HSE06 on r²SCAN geometries gives an O atom (bonded to 1 In, 1 Ga and 1 Zn; 3.40 Å from the defect) at an O vacancy holding one H (charge -1; as H on metal; the missing O was bonded to 2 In, 1 Ga and 1 Zn; nearest metals Zn at 1.6 Å, In at 2.0 Å, In at 2.7 Å, Ga at 3.3 Å and Zn at 3.4 Å) in low-density a-InGaZnO₄ (ρ = 5.53 g/cm³) (remark: such values missed their lab check; a learned potential made the glass; metals trap two of the electrons, and in HSE06 such forms are almost never as stable as charge +1; includes a lasting rearrangement of the glass) a C_Q(¹⁷O) of -2.95 MHz.